First-principles data

1T-Te2Zr [P-3m1, #164]
functional: HSE06+SOC
intrinsic electron or hole concentration at 300 K: 3.4e+20 cm⁻³
intrinsic electron or hole concentration at 600 K: 3.7e+20 cm⁻³
intrinsic electron or hole concentration at 900 K: 4.3e+20 cm⁻³

hexagonal H3Tb
functional: HSE06 hybrid DFT
intrinsic electron or hole concentration at 300 K: 3.2e+16 cm⁻³
intrinsic electron or hole concentration at 600 K: 1.2e+18 cm⁻³
intrinsic electron or hole concentration at 900 K: 5.1e+18 cm⁻³

ScSe3Sn [Cmc21, #36]
functional: HSE06+SOC
intrinsic electron or hole concentration at 300 K: 1.7e+21 cm⁻³
intrinsic electron or hole concentration at 600 K: 1.7e+21 cm⁻³
intrinsic electron or hole concentration at 900 K: 1.7e+21 cm⁻³

alpha-AlC2Ti3
functional: HSE06+SOC
intrinsic electron or hole concentration at 300 K: 7.9e+21 cm⁻³
intrinsic electron or hole concentration at 600 K: 7.9e+21 cm⁻³
intrinsic electron or hole concentration at 900 K: 8e+21 cm⁻³

Y2ZnSe4 [Fd-3m]
functional: r2SCAN+SOC
remark: The undoped crystal's own electrons and holes change the coefficient by 10 μV/K or more up to 10¹⁸ per cm³ at 600 K and up to 10¹⁹ at 900 K, and the second set's often at heavier doping and lower temperature too. Those values, of which some even have their sign reversed, hang on the gap, and on giving electrons and holes the same relaxation time. r2SCAN usually makes a gap too narrow. HSE06 gives these bands a gap of 0.91 eV
intrinsic electron or hole concentration at 300 K: 4.4e+14 cm⁻³
intrinsic electron or hole concentration at 600 K: 1.8e+17 cm⁻³
intrinsic electron or hole concentration at 900 K: 1.9e+18 cm⁻³

FePSe [P21/c, #14]
functional: HSE06+SOC
intrinsic electron or hole concentration at 600 K: 3.1e+16 cm⁻³
intrinsic electron or hole concentration at 900 K: 1.4e+18 cm⁻³

CuLa3Se7Sn [P63, #173]
functional: r2SCAN+SOC
intrinsic electron or hole concentration at 900 K: 1.8e+16 cm⁻³

BaHgS2 [Pmc21, #26]
functional: r2SCAN+SOC
intrinsic electron or hole concentration at 900 K: 1.4e+16 cm⁻³

half-Heusler RhSbTh
functional: r2SCAN+SOC
remark: The undoped crystal's own electrons and holes change the coefficient by 10 μV/K or more up to 10¹⁹ per cm³ at 900 K, and the second set's often at heavier doping and lower temperature too. Those values hang on the gap, and on giving electrons and holes the same relaxation time. HSE06 gives these bands a gap of 1.15 eV
intrinsic electron or hole concentration at 600 K: 2.7e+16 cm⁻³
intrinsic electron or hole concentration at 900 K: 1.3e+18 cm⁻³

Ag3As2K3 [R-3m, #166]
functional: r2SCAN+SOC
intrinsic electron or hole concentration at 600 K: 2.1e+14 cm⁻³
intrinsic electron or hole concentration at 900 K: 3.3e+16 cm⁻³

AsNdORu [P4/nmm, #129]
functional: HSE06 hybrid DFT
intrinsic electron or hole concentration at 300 K: 1.4e+21 cm⁻³
intrinsic electron or hole concentration at 600 K: 1.4e+21 cm⁻³
intrinsic electron or hole concentration at 900 K: 1.5e+21 cm⁻³

InS2Sc [R-3m, #166]
functional: r2SCAN+SOC
remark: The undoped crystal's own electrons and holes change the coefficient by 10 μV/K or more up to 10¹⁸ per cm³ at 600 K and up to 10¹⁹ at 900 K, and the second set's often at heavier doping and lower temperature too. Those values hang on the gap, and on giving electrons and holes the same relaxation time. r2SCAN usually makes a gap too narrow. HSE06 gives these bands a gap of 0.82 eV
intrinsic electron or hole concentration at 300 K: 1.6e+14 cm⁻³
intrinsic electron or hole concentration at 600 K: 1.7e+17 cm⁻³
intrinsic electron or hole concentration at 900 K: 2.3e+18 cm⁻³

Bi2S2Se [R-3m, #166]
functional: r2SCAN+SOC
remark: The undoped crystal's own electrons and holes change the coefficient by 10 μV/K or more up to 10¹⁹ per cm³ at 600 K and up to 10²⁰ at 900 K, and the second set's often at heavier doping and lower temperature too. Those values, of which some even have their sign reversed, hang on the gap, and on giving electrons and holes the same relaxation time. r2SCAN usually makes a gap too narrow. HSE06 gives these bands a gap of 0.62 eV
intrinsic electron or hole concentration at 300 K: 3.9e+15 cm⁻³
intrinsic electron or hole concentration at 600 K: 8.9e+17 cm⁻³
intrinsic electron or hole concentration at 900 K: 7.8e+18 cm⁻³

La2BiN [P4/nmm]
functional: HSE06+SOC
intrinsic electron or hole concentration at 300 K: 6.4e+19 cm⁻³
intrinsic electron or hole concentration at 600 K: 9.3e+19 cm⁻³
intrinsic electron or hole concentration at 900 K: 1.4e+20 cm⁻³

kiddcreekite (Cu6S8SnW)
functional: r2SCAN+SOC
remark: The undoped crystal's own electrons and holes change the coefficient by 10 μV/K or more up to 10¹⁸ per cm³ at 600 K and up to 10¹⁹ at 900 K, and the second set's often at heavier doping and lower temperature too. Those values hang on the gap, and on giving electrons and holes the same relaxation time. r2SCAN usually makes a gap too narrow. HSE06 gives these bands a gap of 1.60 eV
intrinsic electron or hole concentration at 600 K: 3.7e+16 cm⁻³
intrinsic electron or hole concentration at 900 K: 1.1e+18 cm⁻³

LuBiO2 [R-3m]
functional: HSE06+SOC
intrinsic electron or hole concentration at 300 K: 5.3e+21 cm⁻³
intrinsic electron or hole concentration at 600 K: 5.3e+21 cm⁻³
intrinsic electron or hole concentration at 900 K: 5.3e+21 cm⁻³

α-NbO2
functional: r2SCAN+SOC
remark: The undoped crystal's own electrons and holes change the coefficient by 10 μV/K or more up to 10¹⁹ per cm³ at 600 K and up to 10²⁰ at 900 K, and the second set's often at heavier doping and lower temperature too. Those values, of which some even have their sign reversed, hang on the gap, and on giving electrons and holes the same relaxation time. r2SCAN usually makes a gap too narrow. HSE06 gives these bands a gap of 1.49 eV; The holes are so heavy that they may hop rather than move in bands, which the calculation assumes
intrinsic electron or hole concentration at 600 K: 1.4e+18 cm⁻³
intrinsic electron or hole concentration at 900 K: 2.6e+19 cm⁻³

SbSe3Y [P21/m, #11]
functional: r2SCAN+SOC
remark: The undoped crystal's own electrons and holes change the coefficient by 10 μV/K or more up to 10¹⁸ per cm³ at 900 K, and the second set's often at heavier doping and lower temperature too. Those values hang on the gap, and on giving electrons and holes the same relaxation time. r2SCAN usually makes a gap too narrow. HSE06 gives these bands a gap of 1.27 eV
intrinsic electron or hole concentration at 600 K: 4e+15 cm⁻³
intrinsic electron or hole concentration at 900 K: 2e+17 cm⁻³

CuSbSrTe3 [P21/m, #11]
functional: HSE06+SOC
intrinsic electron or hole concentration at 600 K: 1.6e+16 cm⁻³
intrinsic electron or hole concentration at 900 K: 5.3e+17 cm⁻³

alpha-NaFeO2-type SrHfN2 [R-3m]
functional: HSE06+SOC
intrinsic electron or hole concentration at 600 K: 7.3e+14 cm⁻³
intrinsic electron or hole concentration at 900 K: 6e+16 cm⁻³

MgHg4Te5 [I-4m2]
functional: HSE06+SOC
intrinsic electron or hole concentration at 300 K: 1.8e+16 cm⁻³
intrinsic electron or hole concentration at 600 K: 4.9e+17 cm⁻³
intrinsic electron or hole concentration at 900 K: 2.1e+18 cm⁻³

alpha-LaS2
functional: r2SCAN+SOC
remark: The undoped crystal's own electrons and holes change the coefficient by 10 μV/K or more up to 10¹⁸ per cm³ at 900 K, and the second set's often at heavier doping and lower temperature too. Those values hang on the gap, and on giving electrons and holes the same relaxation time. r2SCAN usually makes a gap too narrow. HSE06 gives these bands a gap of 1.33 eV
intrinsic electron or hole concentration at 600 K: 7.7e+15 cm⁻³
intrinsic electron or hole concentration at 900 K: 2.8e+17 cm⁻³

Ba2SrAl2As4 [C2/m]
functional: HSE06+SOC
intrinsic electron or hole concentration at 600 K: 3.1e+16 cm⁻³
intrinsic electron or hole concentration at 900 K: 7.2e+17 cm⁻³

BiCuOSe2Sr [P21/m, #11]
functional: r2SCAN+SOC
remark: The undoped crystal's own electrons and holes change the coefficient by 10 μV/K or more up to 10¹⁸ per cm³ at 600 K and up to 10¹⁹ at 900 K, and the second set's often at heavier doping and lower temperature too. Those values, of which some even have their sign reversed, hang on the gap, and on giving electrons and holes the same relaxation time. r2SCAN usually makes a gap too narrow. HSE06 gives these bands a gap of 1.40 eV
intrinsic electron or hole concentration at 600 K: 7.9e+16 cm⁻³
intrinsic electron or hole concentration at 900 K: 2.1e+18 cm⁻³